First-principles data

formula, space group, system, lab value, theory, remark, result
thulium iron silicide TmFe3Si2, "Pmmn, No. 59", -, -, r2SCAN, 4f moments left out, magnetization M 0.88 μB/atom
scandium nickel germanide Sc2Ni2Ge3, "Cmcm, No. 63", -, -, r2SCAN, -, incompressibility 126 GPa
ZrNb2 intermetallic, "I4/mmm, No. 139", (001) surface, -, RPBE, -, E_ads(H) from RPBE -0.583 eV
gallium tin niobium oxide Ga15Sn8NbO32, "P1, No. 1", -, -, r2SCAN, -, shear modulus 27 GPa; Young's modulus E 69 GPa
barium mercury oxide BaHgO2, "R-3m, No. 166", -, -, r2SCAN+rVV10, -, incompressibility 55 GPa
BiGaO3, R3c, -, -, "the study of doping limits (r2SCAN, against HSE06's band edges)", -, p-type doping limit above the VBM 1.01 eV; EC − EF at the n-type doping limit 1.45 eV
strontium gallium nitride Sr3Ga2N4, "Pnna, No. 52", -, -, "r2SCAN+U ΔSCF, scaled to measurement", -, estimated lowest 4f→5d absorption energy of Ce³⁺ 2.36 eV
Pd8SiSe15O40, P1, -, -, HSE06+D3, -, computed VBM–CBM gap 2.85 eV
cesium selenide Cs2Se2, "Pbam, No. 55", -, -, r2SCAN+rVV10, -, heat of formation -1.18 eV atom⁻¹
Ta3MoS8, Cm, -, -, r2SCAN+rVV10, -, mass per unit volume 6.47 g cm⁻³; energy above the lowest-energy combination of other phases 7 meV atom⁻¹; cohesion energy 5.79 eV atom⁻¹; electronic density of states at the Fermi level N(EF) 0.23 per eV per atom
rhombohedral Sb2Se3, R-3m, -, Sb2Se3 (Pnma): band gap = 1.2 eV (300 K), HSE06, without spin-orbit coupling, computed VBM–CBM gap 0.16 eV
Sc5SbTe4, "R-3m, No. 166", -, -, r2SCAN, -, shear modulus 39 GPa; Young's modulus E 98 GPa